Simulation summary

Calculations on Mg6 Pd1 Rh5 (Cmmm) with r2SCAN meta-GGA yield a 4d-projected local density of states at the Fermi level per eV per rhodium atom of 0.65 and a 4d-projected local density of states at the Fermi level per eV per palladium atom of 0.23. Calculations on C6H4BF3N2Se (P-1) with r2SCAN+rVV10 shifted to the HSE06 gap yield a n (λ = 589 nm, E at 25° to b) of 1.53, a refractive index at 33° from [001] at a wavelength of 589 nm of 2.02 and a 589 nm refractive index along an indicatrix axis inclined at 52° to a of 2.50.